V3TeSe5 (Cm, No. 8) (keeping the Ta3TeSe5 lattice) was studied in r²SCAN+D3(BJ), where its mean distance to the nearest neighbour equals 2.478 Å and its mean distance from the V site to its first shell of neighbours equals 2.533 Å.
PbZnNi6 (P-6m2, No. 187) was studied in MACE-MPA-0 (machine-learned potential), where its elastic constant C44 equals 53.02 GPa, its Poisson's ratio (Hill average) equals 0.335, its longitudinal speed of sound in a polycrystal equals 4.675 km/s, its transverse speed of sound in a polycrystal equals 2.328 km/s and its elastic Debye temperature equals 333.4 K.
SnMgNa2Cl6 (R3, No. 146) was studied in PBEsol, where its bulk modulus equals 30 GPa.
TaZrTiSe6 (P3m1, No. 156) was studied in optB88-vdW, where its density of states within about 0.2 eV of the Fermi level equals 0.395 states/eV per atom.
Within PBEsol+DMFT, Mn3Pt (P-4m2) is found to have a largest lasting moment of a d shell in the paramagnet of 2.945 μB and a largest instantaneous moment of a d shell of 3.278 μB.
Within EAM (force field), Ni2PtCo3 (P2/m, No. 10) is found to have a shear modulus (Hill average) of 63.01 GPa, a Young's modulus (Hill average) of 169.8 GPa, a Poisson's ratio (Hill average) of 0.348, a longitudinal speed of sound in a polycrystal of 4.787 km/s, a transverse speed of sound in a polycrystal of 2.313 km/s and an elastic Debye temperature of 342.9 K.
CuAuSb (P213, No. 198) was studied in PET-MAD-S 1.6 (machine-learned potential), where its bulk modulus equals 100 GPa.
Within MVS, Ga2SSeTe (Pm) (remark: doubtful) is found to have a hole mass (harmonic mean over directions) of 0.509 m_e.
Within PET-OMat-S (machine-learned potential), AgPdSn (F-43m) is found to have a lowest optical phonon at the zone centre (negative if imaginary) of 110.6 cm⁻¹.
Within HSE06, ordered Mg0.75Zn0.25Ge2O5 (Pm, No. 6) is found to have a calculated band gap of 4.48 eV.
PbCuAu2Te4 (I-42m, No. 121) was studied in PBEsol, where its bulk modulus equals 55 GPa.
Within HSE06, Ga5N3As2 (C2, No. 5) is found to have a calculated smallest direct gap of 1.499 eV and a median energy of the optical transitions of 5.971 eV.
Within PBEsol, a sheet of TiS2 (in-plane εxx = εyy = +3%) is found to have an ionization energy of 5.91 eV.
CoFe3AlZr (R3m, No. 160) was studied in PBEsol (remark: not the ground state), where its volume equals 12.6 Å³/atom.
Within HSE06, Sb2GaP2As (Immm, No. 71) (under 10 GPa) is found to have a density of states within about 0.2 eV of the Fermi level of 0.298 states/eV per atom.
PbGe4SiN8 (I-4, No. 82) was studied in HSE06, where its calculated smallest direct gap equals 2.645 eV.
Cu3SbS4 (P-43m, No. 215) (chemically ordered, P-42m) was studied in r²SCAN (remark: doubtful: a label or description may not fit the structure that was computed), where its density of states within about 0.4 eV of the Fermi level equals 0.296 states/eV per atom and its energy relative to the P-43m order equals -0.003 meV/atom.
Pd5P (C2/m, No. 12) was studied in PBEsol, where its density of states within about 0.4 eV of the Fermi level equals 0.640 states/eV per atom.
Zn3CaSe3Te (R3m, No. 160) was studied in PBEsol, where its hole mass (harmonic mean over directions) equals 0.259 m_e.
W2S3Se (Cm) (+1.2% biaxial strain in the (100) plane) was studied in SevenNet-0+D3(BJ) (machine-learned potential), where its volume equals 18.3 Å³/atom.
Within G0W0+BSE, SiC2N4 (Pn-3m, No. 224) (+2.4% equibiaxial strain in (111)) (remark: doubtful: the result may have an error that comes from the set-up or the analysis) is found to have an energy of the lowest bright exciton of 5.561 eV, an onset of strong absorption (10 per μm) of 5.471 eV, a reflectance at 589 nm of 5.807 % and a refractive index at 589 nm of 1.635.
Within rVV10, ordered ZrI2.5Cl0.5 (Amm2, No. 38) (remark: without LO-TO splitting) is found to have a highest zone-center phonon frequency of 272 cm-1.
Within WC, MgCN2 (P63/mmc, No. 194) is found to have a calculated band gap of 3.60 eV.
IrAlO4 (I41md) (+2% uniaxial strain along [110]) was studied in PBEsol, where its volume equals 9.8 Å³/atom.
post-perovskite MgSiO3 was studied in SCAN+rVV10, where its median energy of the optical transitions equals 14.41 eV.
Within MACE-MPA-0 (machine-learned potential), Al12PtCu (R-3, No. 148) is found to have a shear modulus (Hill average) of 20.14 GPa, a Young's modulus (Hill average) of 56.43 GPa, an elastic constant C11 of 119.1 GPa, an elastic constant C12 of 81.46 GPa, an elastic constant C13 of 84.35 GPa and an elastic constant C33 of 114.8 GPa.
Mn3B4 (Immm) was studied in PBEsol+DMFT, where its largest lasting moment of a d shell in the paramagnet equals 1.191 μB, its largest instantaneous moment of a d shell equals 2.181 μB and its mass enhancement of the quasiparticles equals 3.004.
VRb2FrTe4 (I-42m, No. 121) was studied in r²SCAN, where its hole mass (harmonic mean over directions) equals 0.863 m_e.
ordered K0.5Na0.5Sr0.5Ca0.5I3 (R3, No. 146) (+2% [11-20] uniaxial strain, lateral dimensions fixed) was studied in HSEsol, where its calculated band gap equals 4.84 eV.
MnMg2PN4 (Fmm2, No. 42) was studied in MS-B86bl, where its net magnetic moment equals 0.00 μB/atom.
Within SCAN, Fe3Se3S (R-3m, No. 166) (remark: doubtful: it includes the strain energy of another functional's geometry) is found to have a formation energy of -0.25 eV/atom.
K3NaCl8F4 (I4/mmm) was studied in PET-MAD-S 1.6 (machine-learned potential), where its volume equals 23.2 Å³/atom.